MgGe2SnS5 (space group P3m1)
functional: rev-vdW-DF2
formation energy: -0.59 eV per atom

tetragonal Sr2SnNbO6 (space group P4/mmm)
functional: GGA-PBEsol
formation energy: -2.61 eV per atom

tetragonal CsBiZr2O6 (space group P4/mmm)
functional: SevenNet-l3i5 (machine-learned potential)
formation energy: -2.40 eV per atom

tetragonal ThAu2Al2 (space group P4/nmm)
functional: PET-OMat-S (machine-learned potential)
formation energy: -0.73 eV per atom

tetragonal Sr2ZrRuO6 (space group I4/m)
functional: SCAN
remark: doubtful: it includes the strain energy of another functional's geometry
formation energy: -2.85 eV per atom

PdPt5GeSi5 (space group Pmm2)
functional: LAK
remark: doubtful: it includes the strain energy of another functional's geometry
formation energy: -0.45 eV per atom

tetragonal AuInSi (space group I4mm)
functional: PET-OMat-S (machine-learned potential)
formation energy: 0.17 eV per atom

trigonal ordered GaSe0.75S0.25 (space group P3m1)
functional: PET-MAD-S 1.6+D3(BJ) (machine-learned potential)
formation energy: -0.72 eV per atom

orthorhombic TbFe5Sn (space group Pnma)
functional: GGA-PBE
formation energy: -0.10 eV per atom

orthorhombic CrFeNi2 (space group Pmmm)
functional: GGA-PBEsol
formation energy: 0.01 eV per atom

cubic HgSO4 (space group F-43m)
functional: MACE-MPA-0+D3(BJ) (machine-learned potential)
formation energy: -1.05 eV per atom
experiment: HgSO4 (orthorhombic, Pmn21): formation enthalpy -704.2 kJ/mol (298 K)

monoclinic ordered Ta0.2Nb0.8N (space group Cm)
functional: PET-MAD-S 1.6 (machine-learned potential)
formation energy: -1.37 eV per atom

trigonal WPtS2Se2 (space group P3m1)
functional: rev-vdW-DF2
formation energy: -0.38 eV per atom

cubic NaLaZr2O6 (space group Fm-3m)
functional: rSCAN
formation energy: -3.39 eV per atom

orthorhombic Ca3ZrSn2O9 (space group Cmmm)
functional: MACE-MPA-0 (machine-learned potential)
formation energy: -2.57 eV per atom

CoPt3Al6 (space group P3m1)
functional: GGA-PBE
remark: doubtful: it includes the strain energy of another functional's geometry
formation energy: -0.82 eV per atom